Computed values

r²SCAN+rVV10 with HSE06 band edges run on RuAl(110)/SnSe monolayer junction (remark: the sheet didn't stay whole; this method failed a lab check: a barrier's change between two contacts, against spectra) finished: φ_Bn = 0.638 eV, φ_Bp = 0.907 eV
r²SCAN with HSE06 band edges run on Gd on CdSe(0001) (remark: this method failed a lab check: a barrier's change between two contacts on one III–V crystal; this method failed a lab check: a barrier's change between two nitrides or other such compounds on Si or Ge; 4f levels left out) finished: φ_Bn = -0.07 eV, φ_Bp = 1.48 eV
r²SCAN with HSE06 band edges run on TaNi3/InAs(001) (remark: this method failed its lab check) finished: φ_Bn = -0.38 eV, φ_Bp = 0.63 eV
r²SCAN+rVV10 with HSE06 band edges run on In(001)/PdSe2 monolayer junction (remark: the sheet didn't stay whole; this method failed a lab check: a barrier's change between two contacts, against spectra) finished: φ_Bn = 0.635 eV, φ_Bp = 1.61 eV